Calculated properties

| Crystal | System | Method | Remark | Result |
|---|---|---|---|---|
| (Al, Ta) co-doped monoclinic Hf$_{0.5}$Zr$_{0.5}$O$_2$ (P21/c) with 6.25% Al and 6.25% Ta on the cation sites | film constrained in plane to the (001) net of the polar phase, biaxially strained by -2%, own lowest-energy orientation, alloy modeled by one Hf$_{14}$Zr$_{14}$Al$_2$Ta$_2$O$_{64}$ SQS | r²SCAN+rVV10 | - | mean Born charge of aluminum 3.50 e; mean Born charge of hafnium 5.17 e; mean Born charge of zirconium 5.25 e; mean Born charge of tantalum 6.27 e; mean Born charge of oxygen -2.59 e |
| wurtzite-structure Al$_{0.75}$Sc$_{0.25}$N with 33.3% of its cation sites occupied by Ga | σ = 0, single SQS configuration, Al$_{20}$Ga$_{16}$Sc$_{12}$N$_{48}$ | r²SCAN+rVV10 | - | mean Z*$_⊥$(Al), perpendicular to c 2.62 e; average Born effective charge of Al along the c axis 2.73 e; mean Z*$_⊥$(Ga), perpendicular to c 2.66 e; average Born effective charge of Ga along the c axis 2.77 e; mean Z*$_⊥$(Sc), perpendicular to c 3.01 e; average Born effective charge of Sc along the c axis 3.26 e |
| wurtzite-structure Al$_{0.67}$Sc$_{0.33}$N with 25% of its cation sites occupied by Ga | σ = 0, single SQS configuration, Al$_{20}$Sc$_{16}$Ga$_{12}$N$_{48}$ | r²SCAN+rVV10 | - | mean Z*$_⊥$(Al), perpendicular to c 2.65 e; average Born effective charge of Al along the c axis 2.72 e; mean Z*$_⊥$(Ga), perpendicular to c 2.67 e; average Born effective charge of Ga along the c axis 2.85 e; mean Z*$_⊥$(Sc), perpendicular to c 3.02 e; average Born effective charge of Sc along the c axis 3.26 e |
| w-Al$_{0.75}$Sc$_{0.25}$N with 12.5% Si and 4.17% compensating vacancies on the cation sublattice | σ = 0, single SQS configuration, Al$_{28}$Sc$_{12}$Si$_6$N$_{48}$ | r²SCAN+rVV10 | - | mean Z*$_⊥$(Al), perpendicular to c 2.65 e; average Born effective charge of Al along the c axis 2.73 e; mean Z*$_⊥$(Si), perpendicular to c 3.22 e; average Born effective charge of Si along the c axis 3.31 e; mean Z*$_⊥$(Sc), perpendicular to c 3.03 e; average Born effective charge of Sc along the c axis 3.34 e |
| polar orthorhombic (Pca21) HfO2 with Al on 6.25% of the cation sites and compensating vacancies on 1.56% of the O sites | (001) film at -1% biaxial strain, one quasi-random Hf30Al2O63 cell | r²SCAN+rVV10 | - | mean Born charge of aluminum 3.36 e; mean Born charge of hafnium 5.16 e; mean Born charge of oxygen -2.56 e |
| wurtzite-structure AlN with 8.33% of its cation sites occupied by B | (0001)-oriented film at -1% biaxial strain, single Al$_{44}$B$_4$N$_{48}$ special quasirandom structure | r²SCAN+rVV10 | - | mean Z*$_⊥$(Al), perpendicular to c 2.53 e; average Born effective charge of Al along the c axis 2.68 e; mean Z*$_⊥$(B), perpendicular to c 2.33 e; average Born effective charge of B along the c axis 2.37 e; mean Z*$_⊥$(N), perpendicular to c -2.51 e; average Born effective charge of N along the c axis -2.66 e |
| polar orthorhombic (Pca21) Hf0.5Zr0.5O2 with Al on 12.5% of the cation sites, Si on 6.25% of the cation sites and compensating vacancies on 3.12% of the O sites | stress-free, one quasi-random Hf13Zr13Al4Si2O62 cell | r²SCAN+rVV10 | the polar phase is strongly distorted | mean Born charge of aluminum 3.41 e; mean Born charge of hafnium 5.10 e; mean Born charge of zirconium 5.22 e; mean Born charge of silicon 3.85 e; mean Born charge of oxygen -2.51 e |
| polar orthorhombic (Pca21) Hf0.5Zr0.5O2 with Al on 3.12% of the cation sites, Y on 3.12% of the cation sites and compensating vacancies on 1.56% of the O sites | stress-free, one quasi-random Hf15Zr15AlYO63 cell | r²SCAN+rVV10 | - | mean Born charge of aluminum 3.09 e; mean Born charge of hafnium 5.21 e; mean Born charge of zirconium 5.29 e; mean Born charge of yttrium 3.99 e; mean Born charge of oxygen -2.61 e |
| wz-AlN:B,Gd with 16.7% B and 16.7% Gd as percentages of all cation sites | σ = 0, single SQS configuration, Al$_{32}$B$_8$Gd$_8$N$_{48}$ | r²SCAN+rVV10 | - | mean Z*$_⊥$(Al), perpendicular to c 2.63 e; average Born effective charge of Al along the c axis 2.75 e; mean Z*$_⊥$(B), perpendicular to c 2.14 e; average Born effective charge of B along the c axis 2.58 e; mean Z*$_⊥$(Gd), perpendicular to c 3.41 e; average Born effective charge of Gd along the c axis 3.62 e |
| wurtzite-structure Al$_{0.75}$Sc$_{0.25}$N with 6.25% anion-site occupancy by oxygen and 2.08% charge-compensating metal-site vacancies | σ = 0, single SQS configuration, Al$_{35}$Sc$_{12}$N$_{45}$O$_3$ | r²SCAN+rVV10 | - | mean Z*$_⊥$(Al), perpendicular to c 2.61 e; average Born effective charge of Al along the c axis 2.71 e; mean Z*$_⊥$(Sc), perpendicular to c 3.01 e; average Born effective charge of Sc along the c axis 3.26 e; mean Z*$_⊥$(N), perpendicular to c -2.69 e; average Born effective charge of N along the c axis -2.79 e |
| yttrium-doped wurtzite AlN (16.7% of cation sites) with dopants filling consecutive basal planes in turn | Al$_{40}$Y$_8$N$_{48}$ periodic cell, no epitaxial constraint, relaxed lattice | r²SCAN+rVV10 | - | mean Z*$_⊥$(Al), perpendicular to c 2.57 e; average Born effective charge of Al along the c axis 2.76 e; mean Z*$_⊥$(Y), perpendicular to c 3.36 e; average Born effective charge of Y along the c axis 2.74 e; mean Z*$_⊥$(N), perpendicular to c -2.70 e; average Born effective charge of N along the c axis -2.75 e |
| wurtzite-structure Al$_{0.75}$Sc$_{0.25}$N with 8.33% of its cation sites occupied by B | (0001)-oriented film at +2% biaxial strain, single Al$_{32}$Sc$_{12}$B$_4$N$_{48}$ special quasirandom structure | r²SCAN+rVV10 | - | mean Z*$_⊥$(Al), perpendicular to c 2.62 e; average Born effective charge of Al along the c axis 2.80 e; mean Z*$_⊥$(B), perpendicular to c 2.16 e; average Born effective charge of B along the c axis 2.63 e; mean Z*$_⊥$(Sc), perpendicular to c 3.02 e; average Born effective charge of Sc along the c axis 3.32 e |